Simulation summary

At the RPBE ΔSCF on r²SCAN+rVV10 geometries level, a Si atom (in SiH3; bonded to 3 H, and to 2 Ti of the surface) of the adsorbed product of the step Si2H6 → SiH3* + SiH3* on bare, unpassivated (100) TiN (coverage 0.86 per nm²) (remark: its lab check passed, but had no case like this; the product may have lower forms) shows a Si 2p3/2 core-level binding energy (CLBE, Fermi-level reference, aligned to one measured peak) of 99.94 eV.
According to HSE06 ΔSCF on r²SCAN+rVV10 geometries, a Si atom (bonded to 3 Cl and Si) of intact adsorbed Si2Cl6 on clean Ge(100)-p(2×2) surface with asymmetric dimers (coverage 0.78 per nm²) (remark: its lab check passed, but had no case like this; at best metastable, as a reacted form is lower) has a Si 2p3/2 BE (vs. E_vac of the adsorbate-free surface, one-point calibration to experiment) of 106.78 eV.
At the PBEsol ΔSCF on r²SCAN+rVV10 geometries level, a surface Si atom (bonded to 3 Si, and to Si of the adsorbate; 1.6 Å below the adsorbate-free surface's top heavy atom) beside reacted SiF2 (turned into F2HOSi (with OH from the slab, on Si)) on Si(100)-2×1 surface saturated with H–Si–Si–OH dimers, all oriented the same way within a row (coverage 0.85 per nm²) (remark: its lab check passed, but had no case like this; the surface is metastable, as it has a lower form; other products may be lower) shows a Si 2p3/2 BE (vs. E_vac of the adsorbate-free surface, one-point calibration to experiment) of 103.83 eV and a Si 2p3/2 chemical shift referenced to the substrate's own Si 2p3/2 line of 0.12 eV.
According to PBEsol ΔSCF on r²SCAN+rVV10 geometries, a Si atom (bonded to 2 H and 2 N, and to O of the surface) of intact adsorbed SiH2(NHtBu)2 on bare, unpassivated (100) MgO (coverage 0.71 per nm²) (remark: its lab check passed, but had no case like this) has a Si 2p3/2 BE (vs. E_vac of the adsorbate-free surface, one-point calibration to experiment) of 105.41 eV.
According to PBEsol ΔSCF on r²SCAN+rVV10 geometries, a Si atom (in C6H14NSi; bonded to N, and to 3 Pd of the surface) of reacted SiH3(NiPr2) (split into C6H14NSi (on Pd) and 3 × H (on Pd)) on adsorbate-free Pd(111) (coverage 0.95 per nm²) (remark: its lab check passed, but had no case like this; other products may be lower) has a Si 2p3/2 core-level binding energy (CLBE, Fermi-level reference, aligned to one measured peak) of 99.79 eV.
At the HSE06 ΔSCF on r²SCAN+rVV10 geometries level, a surface Si atom (bonded to 4 N; 0.3 Å below the adsorbate-free surface's top heavy atom) beside reacted MoF6 (split into F3Mo (on N) and 3 × F (on Si)) on bare (0001) β-Si3N4 (coverage 0.67 per nm²) (remark: its lab check passed, but had no case like this; the surface is metastable, as it has a lower form; other products may be lower) shows a Si 2p3/2 BE (vs. E_vac of the adsorbate-free surface, one-point calibration to experiment) of 107.55 eV and a Si 2p3/2 chemical shift referenced to the substrate's own Si 2p3/2 line of 0.73 eV.
According to PBEsol ΔSCF on r²SCAN+rVV10 geometries, a surface Si atom (bonded to 4 Ni and Si, and to O of the adsorbate; 0.1 Å above the adsorbate-free surface's top heavy atom) beside intact adsorbed HCHO on pristine NiSi(010) in the Pnma setting with b as the smallest lattice parameter (coverage 0.89 per nm²) (remark: its lab check passed, but had no case like this; the thin slab distorts; the surface is metastable, as it has a lower form) has a Si 2p3/2 core-level binding energy (CLBE, Fermi-level reference, aligned to one measured peak) of 99.91 eV and a Si 2p3/2 chemical shift referenced to the substrate's own Si 2p3/2 line of 0.14 eV.
At the PBEsol ΔSCF on r²SCAN+rVV10 geometries level, a Si atom (in ClH2Si; bonded to 2 H and Cl, and to F of the surface) of reacted SiH2Cl2 (split into ClFH2Si (with F from the slab, with no bond to the surface) and Cl (on Al)) on AlN(10-10), with one F on each top Al and one H on each top N (coverage 1.08 per nm²) (remark: its lab check passed, but had no case like this; other products may be lower) shows a Si 2p3/2 BE (vs. E_vac of the adsorbate-free surface, one-point calibration to experiment) of 108.83 eV.
According to r²SCAN ΔSCF on r²SCAN+rVV10 geometries, a Si atom (in SiH2; bonded to 2 H, and to 3 Ta of the surface) of the adsorbed product of the step SiH2Cl* → SiH2* + Cl* (earlier: SiH2Cl2 dissociates at its bond to Cl) on adsorbate-free Ta(110) (coverage 0.81 per nm²) (remark: its lab check passed, but had no case like this; the product may have lower forms) has a Si 2p3/2 core-level binding energy (CLBE, Fermi-level reference, aligned to one measured peak) of 98.81 eV.
According to PBEsol ΔSCF on r²SCAN+rVV10 geometries, a surface Si atom (bonded to O and 2 N, and to O of the adsorbate; 1.5 Å below the adsorbate-free surface's top heavy atom) beside reacted O2 (split into O (on N) and O (on Si)) on amorphous Si2N2O with 1.7 NH2, 3.4 OH and 3.4 NH per nm² (coverage 0.85 per nm²) (remark: its lab check passed, but had no case like this; one small patch, and a learned potential made the glass; the surface is metastable, as it has a lower form; other products may be lower) has a Si 2p3/2 BE (vs. E_vac of the adsorbate-free surface, one-point calibration to experiment) of 106.17 eV and a Si 2p3/2 chemical shift referenced to the substrate's own Si 2p3/2 line of -0.29 eV.
According to PBEsol ΔSCF on r²SCAN+rVV10 geometries, a Si atom (bonded to 2 Cl, and to O of the surface) of intact adsorbed SiCl2 on (-111)-oriented monoclinic HfO2 after surface hydroxylation (2.3 × 10¹⁴ terminal and 2.3 × 10¹⁴ bridging OH groups/cm²) (coverage 0.76 per nm²) (remark: its lab check passed, but had no case like this; at best metastable, as a reacted form is lower) has a Si 2p3/2 BE (vs. E_vac of the adsorbate-free surface, one-point calibration to experiment) of 106.64 eV.
At the PBEsol ΔSCF on r²SCAN+rVV10 geometries level, a Si atom (in C3H9Si; bonded to 3 C, and to O of the surface) of reacted SiHMe3 (split into C3H9Si (on O) and OH (with O from the slab, with no bond to the surface)) on bare Cu2O(111) (coverage 0.81 per nm²) (remark: its lab check passed, but had no case like this; another termination may be more stable; the surface is metastable, as it has a lower form; includes a rearrangement of the slab; other products may be lower) shows a Si 2p3/2 BE (vs. E_vac of the adsorbate-free surface, one-point calibration to experiment) of 106.43 eV.